Simulation summary

At the HSE06+D3 level, Bi3Sb3S2Te7 (P1) shows a computed bandgap of 1.1 eV.

At the PBEsol level, Na4InBr5 (I4/m) shows an enthalpy of formation of -1.5 eV atom⁻¹.

At the vdW-DF3-opt2 level, the (010) BiAsS<sub>3</sub> surface (Pnma, orthorhombic) (t<sub>film</sub> = 7.5 Å) (remark: doubtful: it includes the strain energy of another functional's geometry) shows a surface energy of 0.5 J/m2.

At the r2SCAN level, the (101) Ta<sub>3</sub>B<sub>2</sub> surface (P4/mbm, tetragonal) (t<sub>film</sub> = 7.2 Å) shows a mean nearest-neighbour (NN) spacing of 2.173 Å, a slab thickness d between the centres of the outermost atoms of 6.452 Å and a shortest interatomic distance of 1.823 Å.

According to HSEsol, the (010) Y<sub>5</sub>ZrSb<sub>6</sub> surface (C2/m, monoclinic) (t<sub>film</sub> = 12.8 Å) (remark: doubtful: it includes the strain energy of another functional's geometry) has a surface energy of 1.2 J/m2.

According to LDA, the (001) TiCo<sub>4</sub>Ge<sub>6</sub> surface (I-42m, tetragonal) (t<sub>film</sub> = 12.7 Å) has a density of states within about 0.2 eV of the Fermi energy of 0.620 states/eV per atom.

At the HSE06 level, a neutral vacancy on the Ga sublattice (site 2 of 2) in Zr<sub>8</sub>Ga<sub>4</sub>CN<sub>3</sub> (P-3m1, trigonal) (pure-element reservoirs, 48-atom supercell) (remark: doubtful: it includes the strain energy of another functional's geometry) shows a defect formation enthalpy ΔH<sub>f</sub> of 3.0 eV.

According to r2SCAN+SOC, a neutral S-on-Sn antisite defect in Sn<sub>2</sub>HgS<sub>3</sub> (I4/mmm, tetragonal) (pure-element reservoirs, 30-atom supercell) (remark: doubtful: it includes the strain energy of another functional's geometry) has a defect formation enthalpy ΔH<sub>f</sub> of 1.4 eV.

According to vdW-DF3-opt1, ordered Zn<sub>0.5</sub>Cd<sub>0.5</sub>Sn<sub>0.5</sub>Ge<sub>0.5</sub>As<sub>2</sub> (P1, triclinic) has a computed bandgap of 0.0 eV.

At the r2SCAN level, Ca<sub>3</sub>PtGa<sub>3</sub>Sn<sub>2</sub> (P-62m, hexagonal) shows a computed bandgap of 0.0 eV.

At the r2SCAN+D3(BJ) level, the (001) surface of Sc2TiO5 (Cmcm) (10.0 Å film) shows a surface energy of 1.2 J/m2.

At the MACE-MPA-0 (machine-learned potential) level, Zn substituting for In (site 1 of 2) in TaPt12In3 (P4/mmm) (1 in 6) shows a substitutional energy of 0.3 eV.

At the PBEsol level, a neutral vacancy on the O sublattice (site 5 of 5) in Cu<sub>8</sub>O<sub>7</sub> (I-4m2, tetragonal) (Cu-rich case, periodic cell with 30 atoms) (remark: doubtful: it relaxed to a cell whose proportions differ from the given one's by over 8%) shows a defect formation enthalpy ΔH<sub>f</sub> of 0.4 eV.

At the LDA level, a neutral N-on-C antisite defect in Y<sub>8</sub>C<sub>3</sub>N (R-3m, rhombohedral) (24 atoms/cell) shows a density of states within about 0.4 eV of the Fermi energy of 0.825 states/eV per atom.

At the vdW-DF3-opt2 level, the (11-20) IrCu<sub>3</sub> surface (R-3m, rhombohedral) (t<sub>film</sub> = 7.8 Å) (remark: doubtful: it includes the strain energy of another functional's geometry) shows a surface energy of 2.2 J/m2.

According to MS-PBEl, a (110)-oriented surface of gallium orthotantalate (GaTaO<sub>4</sub>) (C2/m, monoclinic) (t<sub>film</sub> = 7.2 Å) (remark: doubtful: it includes the strain energy of another functional's geometry) has a surface energy of 0.6 J/m2.

According to PBEsol, Zr<sub>2</sub>MnCu (P4/mmm, tetragonal) has a θ<sub>D</sub> from elastic constants of 279.0 K.

According to EAM (force field), the (10-10) Ti<sub>3</sub>Co<sub>2</sub>Au<sub>3</sub> surface (P-62m, hexagonal) (t<sub>film</sub> = 5.9 Å) has a surface energy of 1.5 J/m2.

At the r2SCAN level, a neutral Ru-on-Al antisite in TiNb2Ru4Al (R-3m) (32-atom cell) shows a density of states within about 0.4 eV of the Fermi energy of 0.426 states/eV per atom.

According to vdW-DF3-opt2, a neutral vacancy on the Mo sublattice (site 4 of 4) in TaMo<sub>4</sub>CN<sub>4</sub> (P3m1, trigonal) (pure-element reservoirs, 40-atom supercell) (remark: doubtful: it includes the strain energy of another functional's geometry) has a defect formation enthalpy ΔH<sub>f</sub> of 3.4 eV.

At the GFN1-xTB (tight binding) level, ordered Si<sub>0.25</sub>Ge<sub>0.75</sub>C (Amm2, orthorhombic) shows a polycrystalline longitudinal sound velocity of 7.768 km s⁻¹, an isotropic aggregate V<sub>S</sub> of 4.436 km s⁻¹ and a θ<sub>D</sub> from elastic constants of 628.7 K.

At the PBEsol level, Ti<sub>2</sub>Al<sub>5</sub> (C2/m, monoclinic) shows an enthalpy of formation of -0.2 eV atom⁻¹.

At the SevenNet-0 (machine-learned potential) level, the (100) LaNiCuAl<sub>2</sub> surface (P4/nmm, tetragonal) (t<sub>film</sub> = 4.2 Å) shows a surface energy of 1.1 J/m2.

According to HSE06, a neutral native F interstitial in lutetium trifluoride (LuF<sub>3</sub>) (Pm-3m, cubic) (32 atoms/cell) has a maximum atomic displacement in the host lattice of 0.910 Å.